formula, symmetry, system, method, DOS within ~0.2 eV of E_F [states/eV per atom]
trigonal Zr2Ni3CuGa2(11-20), P3m1, 10.2 Å film, PBEsol, 0.756